Simulation summary

* L21 LuCu2In, (110) surface plane, 9.1-Å-thick slab: PBEsol surface formation energy 1.44 J m⁻²
* ordered In0.5Ga0.5Sb (space group P3m1, #156), (11-20) surface plane, 6.8-Å-thick slab: PBE surface formation energy 0.34 J m⁻²
* CaTiO2Te (space group P3m1, #156), (11-20) surface plane, 3.7-Å-thick slab: r2SCAN (remark: doubtful: it includes the strain energy of another functional's geometry) surface formation energy 0.34 J m⁻²
* ordered Ge0.5Si0.5O2 (space group P-421m, #113), (100) surface plane, 8.6-Å-thick slab: SCAN (remark: doubtful: it includes the strain energy of another functional's geometry) surface formation energy 1.30 J m⁻²
* delafossite copper indium oxide (space group R-3m, #166), (10-10) surface plane, 3.9-Å-thick slab: PET-OMAD-S (machine-learned potential) surface formation energy 1.30 J m⁻²
* wurtzite InAs (space group P63mc), (11-20) surface, 8.7 Å film: LDA (remark: doubtful: it includes the strain energy of another functional's geometry) surface formation energy 0.55 J m⁻² [measured: InAs (F-43m): surface energy = 0.43 J/m² (single crystal, (110) face, indentation)]
* Ru2Ir (space group Immm, #71), (100) surface plane, 8.1-Å-thick slab: PBE surface formation energy 2.96 J m⁻²
* AuCu3-type ScIn3 (space group Pm-3m), (111) surface, 10.3 Å film: PBEsol surface formation energy 0.72 J m⁻²
* AgCuAl2 (space group P4mm, #99), (110) surface plane, 6.0-Å-thick slab: r2SCAN (remark: doubtful: it includes the strain energy of another functional's geometry) surface formation energy 1.12 J m⁻²
* rock-salt ScN (space group Fm-3m), (001) surface, 11.2 Å film: PET-OMat-S (machine-learned potential) surface formation energy 1.16 J m⁻²
* BiSeCl (bismuth selenochloride) (space group Pnma, #62), (010) surface plane, 4.2-Å-thick slab: MACE-MPA-0 (machine-learned potential) surface formation energy 0.23 J m⁻²
* Mg5ZnO6 (space group Cmmm, #65), (010) surface plane, 19.0-Å-thick slab: LAK (remark: doubtful: it includes the strain energy of another functional's geometry) surface formation energy 1.04 J m⁻²